- Y2O3 in P6/mmm: PBEsol lattice parameter a 5.889 Å, unit-cell edge length c 3.024 Å, density ρ 4.129 g/cm3, average nearest-neighbor distance ⟨dNN⟩ 2.275 Å; vs observed: Y2O3 (cubic, Ia-3): density 5 g/cm³ (theoretical density, X-ray and pycnometer)
- Cu2CdSnO4 in #164, ε_biax = +3.6% in the (0001) plane: PBEsol lattice parameter a 3.534 Å, unit-cell edge length c 11.19 Å, density ρ 5.795 g/cm3, average nearest-neighbor distance ⟨dNN⟩ 1.902 Å, smallest first-neighbour distance of copper 1.750 Å, maximum distance from Cu to its first-shell neighbors 1.834 Å
- In2B3N5 in #44: r2SCAN lattice parameter a 2.875 Å, b 14.23 Å, unit-cell edge length c 4.399 Å, density ρ 6.126 g/cm3, average nearest-neighbor distance ⟨dNN⟩ 1.692 Å
- InFe3Ga2O9 in #63: PBE+U lattice parameter a 9.810 Å, b 5.668 Å, unit-cell edge length c 12.22 Å
- Dy3Zr7Cr3As3 in P-62m: PBE lattice parameter a 8.223 Å, unit-cell edge length c 5.829 Å
- TaW2MoN4 in #164: r2SCAN lattice parameter a 2.859 Å, unit-cell edge length c 11.59 Å, density ρ 14.18 g/cm3, average nearest-neighbor distance ⟨dNN⟩ 2.187 Å, smallest first-neighbour distance of nitrogen 2.171 Å, maximum distance from N to its first-shell neighbors 2.216 Å
- CoSbO3 in #99, ε_biax = -0.8% in the (001) plane: rev-vdW-DF2 lattice parameter a 3.616 Å, unit-cell edge length c 4.760 Å, density ρ 6.103 g/cm3, average nearest-neighbor distance ⟨dNN⟩ 1.931 Å, smallest first-neighbour distance of oxygen 1.762 Å, maximum distance from O to its first-shell neighbors 2.198 Å
- gamma-GaSe, ε_biax = -0.8% in the (0001) plane: PBE+D3(BJ) lattice parameter a 3.750 Å, unit-cell edge length c 23.92 Å, density ρ 5.086 g/cm3, average nearest-neighbor distance ⟨dNN⟩ 2.462 Å, smallest first-neighbour distance of selenium 2.474 Å, maximum distance from Se to its first-shell neighbors 2.475 Å; vs observed: unstrained GaSe (hexagonal): density 5.03 g/cm³ (300 K); unstrained GaSe (γ, R3m): a = 3.755, c = 23.92 Å